Ir3ZnAl2 (space group #123); r²SCAN; net spin moment 0.0 μ_B/atom
Sr3Zn3As4 (space group #220); r²SCAN+rVV10; net spin moment 0.0 μ_B/atom